First-principles data

When MgZn₂Se₂Te [Imm2] is calculated with HSE06, the calculated direct gap Eg,dir is 2.151 eV.

When Ta₃Se [Pm-3n] is calculated with PBEsol (remark: without LO-TO splitting), the top zone-centre optical mode is 248 cm⁻¹.

When InGa₂P₂As [I-4m2] is calculated with PET-OMat-S (machine-learned potential) (remark: without LO-TO splitting), the top zone-centre optical mode is 335 cm⁻¹.

When W₂Nb₃C₅ [P-6m2] is calculated with PBEsol, the electron-phonon resistivity at 300 K is 34.0 μΩ-cm.

When HfAuAg2 [I4/mmm] is calculated with HISS, the volume per atom is 18.0 Å3/atom.

We ran HSE06 on Zn₃InGaS₆ [R3m] and found that its directionally averaged hole effective mass (harmonic mean) is 0.478 m_e.

We ran PET-OMat-S (machine-learned potential) on Ta₄SiCN₂ [Pmm2] and found that its E_f is -0.44 eV/atom.

When ZrMo₂N [P4/nmm] (at the lattice parameters of ZrNb₂N) is calculated with HSE06, the lowest optical-branch frequency at the BZ center (negative for an imaginary mode) is 85.45 cm⁻¹.

We ran rVV10 on ordered TlI₀.₇₅Cl₀.₂₅ [Cm] and found that its B0 is 19 GPa.

We ran mBEEF on KPd2H [Fd-3m] and found that its calculated band gap is 0.30 eV.

When NaGaPH [P3m1] is calculated with PBEsol, the static relative permittivity is 12.0.

We ran PBEsol on NbP₂ [C2/m] and found that its lowest optical-branch frequency at the BZ center (negative for an imaginary mode) is 164.9 cm⁻¹.